Computed values

1. rock-salt BaSe (Fm3̄m), uniaxial strain ε = -3% along [111]: LDA+SOC E_strain 3.844 meV per atom, σ_uniaxial (tensile > 0) -1.145 GPa
2. body-centered tetragonal In, +3% strain along the [100] axis, no transverse cell relaxation: DFT (r2SCAN) (remark: doubtful) E_strain 2.508 meV per atom